Compound & Space group & System & Functional & Remark & Result \\
\hline
Rh monomer on bare GaAs(110) & - & - & HSE06//r2SCAN+rVV10 & the same calculation in r2SCAN+rVV10 missed its lab check on barriers; it lies within the top layers, so is no ordinary adatom; the saddle lies beneath the surface & hopping diffusion barrier along the second easiest direction 1.310 eV \\
amorphous oxide with a metal composition of In:Ga:Zn = 5:1:6 & - & Zn atom (bonded to 4 O at 1.88 to 2.03 Å), non-defective cell, melt-quench realization 6 & LAK on r2SCAN geometries & such values missed their lab check; a learned potential made the glass & zinc-67 quadrupolar coupling C_Q -22.8 MHz \\
hydroxylated α-Al2O3(0001), with 15.3 bridging OH per nm² & - & reaction O-H* + (O)2Ti(OiPr)2* → (O)3Ti(OiPr)* + iPrOH (later ligand exchange; following O-H* + Ti(OiPr)4 → O-Ti(OiPr)3* + iPrOH and then O-H* + O-Ti(OiPr)3* → (O)2Ti(OiPr)2* + iPrOH; the grafted Ti is bonded to two O and one OH of the surface), 1.37 nm² cell & rev-vdW-DF2//r2SCAN+rVV10 & not checked against measurements & energy of the separated products relative to the initial state 0.66 eV; reaction energy to the adsorbed products, before desorption 0.20 eV; volatile by-product desorption energy 0.46 eV \\
InP (indium phosphide) & - & pair made of a phosphorus vacancy and cadmium at the indium position, charge 0, atom: P with 1 Cd at 2.49 Å and 3 In at 2.54 to 2.55 Å, 2.5 Å from the defect & HSE06 ΔSCF on r2SCAN geometries & such values missed their lab check, which had only other elements; one k-point can split like atoms by about 0.3 eV & P 2p core-level shift relative to the perfect crystal -0.24 eV \\
c-boron nitride & - & arsenic at the nitrogen position, net charge +2 e & HSE06 (partly with r2SCAN force constants) + T-matrix & not checked against measurements; the defect's scattering is probably a little low; a charged defect's resonance can depend on the cell's size; rough, as its electronic state depends on the k-points; the force constants are rough & lowest frequency of resonant phonon scattering, identified from phase shifts, sharp or broad 6.4 THz \\
ClF$_{3}$ adsorbate on the clean (111) surface of platinum & - & adsorbed as the whole molecule, 0.94 per square nanometre & r2SCAN+rVV10 & at best metastable, as a reacted form is lower in r2SCAN+rVV10 & q$_{ads}$ (Bader, net) -0.11 e; Φ(with adsorbate) − Φ(without adsorbate) -0.03 eV \\
H interstitial near the amorphous Al$_{2}$O$_{3}$/amorphous SiO$_{2}$ interface & - & distance to interface 1 = 3.0 Å, in a-Al$_{2}$O$_{3}$, CN(O) = 1 at q = +1, CN(Al) = 2 at q = -1 & TASK & one site in one model; shallow levels aren't counted; its depth differs with its charge & stable charge state at the VBM of amorphous Al$_{2}$O$_{3}$ 1 e; equilibrium defect charge in the n-type limit, E$_{F}$ = E$_{C}$ of amorphous Al$_{2}$O$_{3}$ -1 e \\
β-gallium oxide & - & pair made of an oxygen vacancy and carbon at the oxygen position, first O site 4-coordinate by Ga, mean 2.01 Å, second O site 3-coordinate by Ga, mean 1.87 Å, spin-only moments 0 μB (charge +2) and 1 μB (charge +1), charge +1 in a higher-lying local minimum & DFT-r2SCAN & one charge is never the lowest (negative U); one vibration describes it poorly; the host also self-traps holes; from an extrapolated curve; such barriers missed their lab check, and real ones can be far lower & Marcus barrier height for hole trapping at the defect with charge +1 0.04 eV \\
the reaction RuOF4* + Si* → RuOF3* + SiF* on Ru(0001) precovered with 11.8 Si per nm² & - & 1.02 nm² cell & r2SCAN+rVV10//rev-vdW-DF2 & the same calculation in rev-vdW-DF2 missed its lab check on clean surfaces' barriers; the layer has a lower arrangement that the search missed; the barrier may be too high, as the path starts above the reactants' lowest state; the surface itself rearranges; the layer rearranges into a higher form than its reference, and a lower one may exist; only an estimate, as no saddle converged & ΔΔE_TS (covered − clean, each vs. gas phase) -1.28 eV \\
Al-doped antipolar orthorhombic Pbca Hf$_{0.75}$Zr$_{0.25}$O$_{2}$ with 6.25% Al on the cation sites and 1.56% charge-compensating O vacancies on the O sites & - & zero external stress, random alloy modelled by one Hf$_{23}$Zr$_{7}$Al$_{2}$O$_{63}$ SQS & DFT (LDA) & not checked against measurements & theoretical band gap (counting any defect levels) 3.7 eV \\
H interstitial near the amorphous SiO$_{2}$/monolayer MoS$_{2}$ interface & - & distance to interface 2 = 5.1 Å, in a-SiO$_{2}$, CN(O) = 1 at q = +1, CN(Si) = 1 at q = -1 & HISS & one site in one model; a metastable level in HSE06; its depth differs with its charge; the same calculation in HSE06 missed its lab check & (0/-1) charge transition level above the VBM of monolayer MoS$_{2}$ 1.60 eV \\
orthorhombic Mo$_{2}$C (dimolybdenum carbide) & Pbcn & $\mathrm{Cl_{i}}$ diffusion, parallel to [001], where diffusion is fastest, HCl and H$_{2}$ partial pressures of 1 bar each, dilute-solution approximation, ignoring compound formation & r2SCAN + harmonic transition-state theory & not checked against measurements; the lowest interstitial has a host atom off its site, which may take a high barrier to reach; in the undisturbed crystal it would dissolve less, bind to vacancies more strongly and perhaps move faster; the small cell strains the saddle, raising its energy; one saddle of the network is mostly a move of host atoms, with an assumed prefactor; reaching this path from the most stable site may cost more & log₁₀ of the permeability Φ (atoms m⁻¹ s⁻¹) at 100 °C -71.2; log₁₀ of the permeability Φ (atoms m⁻¹ s⁻¹) at 400 °C -32.1; log₁₀ of the permeability Φ (atoms m⁻¹ s⁻¹) at 800 °C -14.0 \\
Sr single atom + V_S(top) in free-standing 1T-SnS$_{2}$ monolayer & - & - & r2SCAN+rVV10 & this method missed its lab check; a lower state that displaces an atom of the sheet isn't counted & depth of the deepest binding site below the free-atom energy (positive if bound) 4.78 eV; E$_{f}$ at the lowest-energy site (μ_Sr = bulk Sr) -2.80 eV; most favorable site energy, adatom on the perfect sheet as reference -0.77 eV \\
WF$_{6}$ on clean monoclinic WO$_{3}$(001) & - & adsorbed as the whole molecule, 0.92 per square nanometre & r2SCAN+rVV10 & - & shortest interfacial F-W bond, adsorbate F to substrate W 2.43 Å; largest W-F bond length change upon adsorption 0.053 Å \\
atomic carbon adsorbed on the scandium-terminated (010) surface of ScSi & - & c < a < b setting, C coverage 1.7 nm⁻², lowest-energy site & r2SCAN+rVV10 on rescaled rev-vdW-DF2 geometries & the same calculation in rev-vdW-DF2 missed its lab check on pure metals & adsorption energy of carbon with respect to gaseous CH$_{4}$ less 2 H$_{2}$ (negative values are exothermic) 2.67 eV \\
the gas-phase ligand exchange SiH2I2 + SiH(CH3)3 → SiH3I + SiI(CH3)3 & - & - & PBE0-D3(BJ)//ωB97X-D3(BJ) & not checked against measurements & ΔH$_{r}$(T = 298 K) -22.7 kJ mol⁻¹ \\
an O vacancy with added NH near the interface of amorphous HfO2 on amorphous In2O3 & - & 2.4 Å into the amorphous In2O3 from interface 1 & DFT-r2SCAN & one site in one model; a lower structure may be missing; the passivant doesn't stay bonded at the defect; the defect moves or rebonds away from this site; not checked against measurements & defect passivation energy versus isolated N$_{2}$ and H$_{2}$ molecules, negative if exothermic, E$_{F}$ at mid-gap of amorphous In$_{2}$O$_{3}$ 1.27 eV \\
monoclinic ZrO2 & P21/c & Os on Zr's site, charge -3, spin 1/2, about C1 symmetry & PBEsol on HSE06 geometries & this charge is never the stable one & spin population summed over all O atoms 0.20 electrons; spin population summed over all Os atoms 0.82 electrons; spin population summed over all Zr atoms -0.03 electrons \\
amorphous oxide with a metal composition of In:Ga:Zn = 2:3:1 & - & In atom (bonded to 6 O; 2.80 Å from the defect) at interstitial H (charge -1; as a hydroxyl; nearest metals In at 2.6 Å, In at 2.7 Å, In at 2.7 Å, In at 2.8 Å and In at 2.9 Å) & DFT-r2SCAN & not checked against measurements; a learned potential made the glass; it may ionize in a larger cell; metals trap two of the electrons, and in HSE06 such forms are almost never as stable as charge +1; includes a lasting rearrangement of the glass; without the cell's charged background, about 0.2 eV higher per unit of positive charge; with the core hole its sign may differ & In 1s binding energy shift without final-state effects, relative to the In average in the defect-free film 0.13 eV; In 1s binding energy shift in the initial-state approximation, relative to the same atom without the defect 0.13 eV \\
GaP (gallium phosphide) & - & gold at the gallium position, charge -1, spin 1/2, about Cs symmetry, nucleus: P with 4 Ga at 2.36 to 2.38 Å, 7.69 Å from the atom with the most spin, mean of 2 alike & DFT-HSE06 & the isotropic part lacks core polarization & eigenvalue of A(³¹P) closest to zero 20.0 MHz; middle principal phosphorus-31 HFC value by magnitude 20.6 MHz; ³¹P principal hyperfine coupling constant (largest in magnitude) 47.6 MHz \\
hydroxylated wurtzite ZnO(10-10) with 3.0 terminal OH, 3.0 bridging OH and 3.0 H$_{2}$O per nm² & - & surface Zn atom (bonded to 3 O, and to 3 F of the adsorbate; 1.5 Å below the adsorbate-free surface's top heavy atom) beside reacted MoF6 (turned into F6MoO (with O from the slab, on Zn)), 0.75 nm⁻² coverage & HSE06 ΔSCF on r2SCAN+rVV10 geometries & its lab check passed, but had no case like this; its calibration, in a metal, may not carry over; other products may be lower & Zn 2p3/2 core-level binding energy (CLBE, from the surface's pre-adsorption vacuum level, aligned to one measured peak) 1026.12 eV \\
V_O–H complex near the SiO$_{2}$/polar GaN interface & - & 5.8 Å from the Ga-face GaN (0001) interface (interface 1) into the amorphous SiO$_{2}$ & TASK & one site in one model; a metastable level in HSE06; the same calculation in HSE06 missed its lab check & trap energy E$_{T}$ − E$_{V}$ for the 0/-1 transition, with respect to the GaN valence band 2.39 eV \\
Ir(C2H4)2(acac) adsorbed on Ir(211) precovered with 1.6 acac per nm² & - & 1.82 nm² cell, acac: acetylacetonate & r2SCAN+rVV10//rev-vdW-DF2 & the same calculation in rev-vdW-DF2 missed its lab check on clean surfaces; the layer has a lower arrangement that the search missed; the search may have missed a lower arrangement of the layer & adsorption energy E$_{ads}$ (negative = bound) -2.74 eV \\
hydroxylated anatase TiO2(001), with 4.7 terminal OH per nm² & - & F atom (bonded to 2 Ti of the surface) of reacted NF3 (split into NO (with O from the slab, with no bond to the surface) and 3 × F (on Ti)), coverage 0.78 per nm² & r2SCAN+rVV10 & the real surface's full reconstruction is left out; other products may be lower & distance from F to the nearest surface Ti atom 1.90 Å; longest F–Ti bond length to the surface 2.01 Å; height h above the top non-H atom of the adsorbate-free slab -1.6 Å \\
tetragonal WSi$_{2}$ (tungsten disilicide) & I4/mmm & $\mathrm{N_{i}}$ diffusion, highest TS for 2D diffusion in the (001) plane, N coordination: 2 Si + 2 W & DFT-r2SCAN & rough, from a coarse k-mesh & V$_{rel}$ 12.2 Å³ \\
Bi segregated to a substitutional site at the Σ5 (210)[001] STGB in fcc Al & - & uniaxial tensile strain along the GB normal at 0 K with fixed transverse dimensions, one bismuth atom per 0.18 nm² of GB, bicrystal of 32 sites, 4.0 Å wide at its narrowest, 15 Å between GBs, strain measured from the undoped bicrystal's length & DFT-r2SCAN & not fully relaxed & largest void radius at 24% strain (measured to the nearest nucleus) 3.2 Å; maximum sideways shift between adjacent atoms at a strain of 24% 5.6 Å \\
orthorhombic TiSi$_{2}$ (titanium disilicide) & Fddd & rhodium diffusion via vacancies, initial configuration Rh on Si site plus V(Si), ground-state pair has Rh shifted to the Ti site, cell axes ordered a < b < c & DFT-r2SCAN & - & Bader atomic charge of rhodium in the transition-state configuration -1.15 e; m_Rh at the TS 0 μ_B; defect relaxation volume in the saddle-point configuration 4.4 Å³; minimum Rh-Si distance at the transition state 2.34 Å; minimum Rh-Ti distance at the transition state 2.53 Å \\
layered hexagonal phase of GaN containing zinc at 25% and germanium at 25% of the cation sites, constrained to stay flat & - & zero external stress, random alloy modelled by one Ga$_{24}$Zn$_{12}$Ge$_{12}$N$_{48}$ SQS & DFT (LDA) & not checked against measurements & E − E$_{wz}$ 445.3 meV per formula unit \\
decomposition of surface-bound MoOCl$_{3}$ to surface-bound MoCl$_{3}$ and O on Mo(110) with 3.6 coadsorbed C$_{2}$H$_{5}$ per nm² & - & periodic surface cell of 1.12 square nanometres & optB88-vdW//rev-vdW-DF2 & the same calculation in rev-vdW-DF2 missed its lab check on clean surfaces' barriers; it may split as it lands; the layer rearranges into a higher form than its reference, and a lower one may exist; only an estimate, as no saddle converged & forward barrier E$_{a}$,fwd, referenced to the adsorbed reactant 0.32 eV \\
reaction Al(N(CH3)2)(Cp)* → Al(N(CH3)2)* + (Cp)* on Al/Cu-terminated η2-CuAl(001) (axes b < c < a) & - & - & r2SCAN+rVV10//rev-vdW-DF2 & this method puts whole depositions too far uphill & ΔE$_{rxn}$ (species adsorbed separately) -0.13 eV \\
orthorhombic Si$_{2}$CN$_{4}$ (silicon carbodiimide nitride) & Aea2 & tantalum at the carbon position & r2SCAN with HSE06 band edges & spin-orbit coupling matters here, and is left out; less sure for a partly filled d or f shell; a charge may not be stable; the host's gap may be too narrow; this method missed its lab check & (1+/0) thermodynamic transition level above the valence band edge 3.17 eV; (1+/0) thermodynamic transition level below the conduction band edge 2.61 eV; (0/1-) thermodynamic transition level above the valence band edge 3.26 eV; (0/1-) thermodynamic transition level below the conduction band edge 2.52 eV \\
MgZnO2 (Pmc21) with Hf on 12.5% of the Zn sites (2.6×10²¹ cm⁻³) & - & ordered alloy, periodic array of neutral dopants, at the undoped r2SCAN lattice, no spin-orbit coupling & DFT-r2SCAN & not checked against measurements; the host is distorted throughout the cell & theoretical mean height above the valence band edge of the impurity band in the forbidden gap 2.61 eV; theoretical bottom of the impurity band in the band gap, measured from the valence band maximum 1.99 eV; theoretical in-gap impurity band maximum above the valence band edge 2.83 eV; proportion of in-gap impurity band states occupied by electrons 100 %; Hf character of the in-gap impurity band 2 %; percentage of the dopant-induced band in the gap residing on the atoms next to hafnium 2 % \\